Computed values

ZrWSiN [R3m]; PET-OMat-S (machine-learned potential) (remark: without LO-TO splitting); top optical phonon: 501 cm-1